Simulation summary

With r2SCAN0, we obtain for Cs4Rb2SbP (P-6m2) (remark: doubtful) a theoretical smallest direct gap of 1.515 eV.

Calculations on Ti₂Pt₂InSb (#122) (-1.2% biaxial strain in the (001) plane) with AK13 yield a theoretical smallest direct gap of 0.818 eV.